Calculated properties

Within DFT (PBE), scandium indium gallium oxide (ScInGa2O6) (space group P-3m1) is found to have an effective mass of electrons of 0.31 m_e.
Within DFT (LDA), ZrSi2O6 (space group C2) is found to have a theoretical band gap Eg of 5.01 eV.
A two-dimensional (2D) nanosheet of magnesium carbide (MgC12) (at the lattice parameters of CdC12) was studied in DFT (PBEsol), where its electronic DOS in a window of about ±0.2 eV centered on the Fermi energy equals 0.072 states/eV per atom.
ordered Hg0.5Zn0.5S (space group P63mc) (at the lattice parameters of HgZnSe2) was studied in DFT (PBEsol), where its c44 equals 20.55 GPa, its ν (Hill average) equals 0.227, its polycrystalline longitudinal sound velocity equals 3.376 km s⁻¹, its polycrystalline shear wave velocity equals 2.006 km s⁻¹ and its θD from elastic constants equals 224.5 K.
Within DFT (r2SCAN), ordered In0.5Ga0.5P0.5Sb0.5 (space group Pmm2) is found to have a volume per atom of 27.2 Å3/atom.
Within DFT (PBEsol), the Mn-Fe-Co compound MnFe3Co4 (space group Cm) is found to have a volume per atom of 10.9 Å3/atom.
Within MACE-MPA-0 (machine-learned potential), ordered Sn0.5Si0.5O2 (space group Cmmm) is found to have a volume per atom of 10.2 Å3/atom.
Within DFT (PBE), SrC2-II is found to have a softest optical mode frequency at q = 0 (negative if unstable) of 52.36 cm^-1.
Within DFT (PBEsol), Sr2InPO6 (space group Fm-3m) (remark: doubtful) is found to have a hole conductivity effective mass (directional harmonic mean) of 1.043 m_e.
lithium hafnium oxide (Li6Hf2O7) (space group C2/c) was studied in DFT (PBE), where its minimum distance from Hf to its nearest neighbors equals 2.032 angstrom and its longest Hf–X distance (X = first-shell neighbor) equals 2.153 angstrom.
Within DFT (PBE), ordered W0.5Mo0.5Sb (space group P-6m2) is found to have an electronic DOS in a window of about ±0.2 eV centered on the Fermi energy of 0.515 states/eV per atom and a ⟨vF⟩ of 4.985 10⁵ m/s.
Within revPBE+D3(BJ), Sr2BN2Br (space group R-3m) (ε_biax = -2% in the (0001) plane) is found to have a volume per atom of 20.9 Å3/atom.